Simulation summary

Within DFT (r2SCAN), the Ge_i× defect in RbGeVCl6 (P312) (supercell of 27 atoms) is found to have a largest host-atom relaxation distance of 3.129 Å.

A (100) thin film of PdZrAs2 (ca. 8 Å thick, in the ordered crystal's own setting, outermost Pd sites occupied by Zn) was studied in hybrid DFT (HSE06), where its D(E) averaged from about 0.2 eV below to about 0.2 eV above EF equals 0.387 states/eV per atom.

Within rVV10, HfZrSe10 (Amm2) is found to have an average volume per atom of 27.0 Å3/atom.

Within OFR2, SrPd2P4 (I4/mmm) is found to have an average volume per atom of 19.2 Å3/atom.

Ta2Pd4Ag3 (C2/m) was studied in mBEEF (remark: doubtful: it includes the strain energy of another functional's geometry), where its formation energy from the elements equals -0.17 eV per atom.

YPo (Fm-3m) was studied in r2SCAN+D3(BJ)-ATM+SOC, where its D(E) averaged from about 0.2 eV below to about 0.2 eV above EF equals 0.674 states/eV per atom and its Fermi velocity averaged over the Fermi surface equals 6.860 10⁵ m/s.

Nb2VMo(110) surface (Fm-3m) (d_slab = 11.2 Å) was studied in hybrid DFT (HSE06), where its WF equals 4.67 eV.

Cs2TaF2Br4(110) surface (C2/m) (d_slab = 6.1 Å) was studied in hybrid DFT (HSE06), where its D(E) averaged from about 0.2 eV below to about 0.2 eV above EF equals 0.553 states/eV per atom.

Within hybrid DFT (HSE06), the Ga_Bi× defect in BiGaO3 (Pnma) (supercell of 40 atoms) is found to have a calculated maximum bandgap in the neighbourhood of the Fermi energy of 3.752 eV and a calculated energy gap between occupied and unoccupied states of 3.752 eV.

AgCu2Al(100) surface (Pmmn) (d_slab = 12.9 Å) was studied in DFT (r2SCAN), where its calculated Eg equals 0.00 eV.

Within DFT (r2SCAN), Sr2Ca2SbBiO(100) surface (I4mm) (d_slab = 4.8 Å) is found to have an E_vac − E_CBM of 2.32 eV.

Within DFT (r2SCAN), the Si_Al defect (site 1 of 2) in montebrasite (LiHAlPO5) (1 of 4 replaced) is found to have a ΔE_sub of 6.15 eV.